Simulation summary

At the PBEsol+SOC level, Cd2Mn2SeTe3 in P3m1 (remark: not the ground state) shows a net magnetic moment μ of 1.25 μB/atom.

According to HSE06 hybrid DFT, Fr2AsCl5 in I4mm (+0.75% biaxial strain in the (001) plane) has a calculated lowest direct bandgap of 4.374 eV.